{"compound": "ordered Mg₀.₇₅Zn₀.₂₅", "space_group": "No. 194", "method": "r2SCAN meta-GGA", "formation energy per atom [eV/atom]": 0.0}